Simulation summary

crystal; symmetry; case; theory; result
zirconium cobalt arsenide (ZrCoAs); Pnma; -; r2SCAN meta-GGA; formation energy -0.86 eV/atom
Cr3Si-type trimolybdenum silicide; -; (110) slab; r2SCAN meta-GGA; surface energy 2.77 J/m2